compound	space group	case	experiment	functional	remark	E$_{surf}$ [J m⁻²]
Ti$_2$B$_2$O$_7$	C2/c, No. 15	(100) face	-	r²SCAN	-	0.63
zinc-blende BP	F-43m	(110) surface	-	r2SCAN+rVV10	-	2.32
B$_6$O$_3$N$_4$	P6$_3$/m, No. 176	(0001) face	-	r²SCAN	-	0.06
Fe$_2$Co	P$\bar{3}$m1, No. 164	(10$\bar{1}$1) face	-	r²SCAN	-	2.89
GaAs	P4$_2$/mnm, No. 136	(301) face	GaAs (F-43m): surface energy 0.73 J/m² (single crystal, (110) face, indentation bend fracture)	r²SCAN	-	0.57
AlSbSi$_2$As$_8$Te$_6$	R3, No. 146	(10$\bar{1}$7) face	-	r2SCAN+rVV10	-	0.44
RaPdSi	P2$_1$3, No. 198	(110) face	-	PBEsol	-	0.84
Hf$_3$WC$_4$	Cmmm, No. 65	(100) face	-	r²SCAN	-	1.77
Mo$_2$SiS$_6$	Aem2, No. 39	(160) face	-	r2SCAN+rVV10	-	0.53
AgTaO$_3$	Pnma, No. 62	(120) face	-	r²SCAN	perhaps lowered by a distortion	0.92
Ba2Cu3Ag	Imm2	(101) surface	-	r²SCAN	-	0.71
Hf$_5$Pd$_3$	P4/mmm, No. 123	(001) face	-	r²SCAN	-	1.76
Hf$_2$Ru$_5$Ga$_2$	P3m1, No. 156	(0001) face	-	r²SCAN	-	2.48
alpha-quartz BeF$_2$	P3$_1$21, No. 152	(01$\bar{1}$2) face	-	r2SCAN+rVV10	-	0.92
Y$_3$Ni$_2$RhSb$_3$	Imm2, No. 44	(001) face, ISPIN = 1	-	PBEsol	-	1.27
Mg3ZnO4	I4/mmm	(100) surface	-	r²SCAN	-	1.02
CaZnOS	P6$_3$mc, No. 186	(10$\bar{1}$0) face	-	r²SCAN	-	0.67
Rb$_2$BeZnP$_2$	Pmma, No. 51	(110) face	-	r²SCAN	-	0.43
Ca$_6$Sc$_{15}$Th$_2$HfO$_{32}$	Pm, No. 6	(100) face	-	r²SCAN	-	1.18
Ac$_4$Ti$_3$O$_{12}$	I4/mmm, No. 139	(101) face	-	r²SCAN	-	1.19
Ti$_5$NbN$_4$	Pmmm, No. 47	(130) face	-	r²SCAN	-	1.79
MgZn$_2$O$_3$	Immm, No. 71	(001) face	-	r²SCAN	-	0.92
ordered HgSe$_{0.25}$S$_{0.75}$	Pmn2$_1$, No. 31	(010) face	-	r2SCAN+rVV10	-	0.31
In$_2$P$_3$N$_7$	P$\bar{4}$2$_1$m, No. 113	(001) face	-	r²SCAN	-	1.67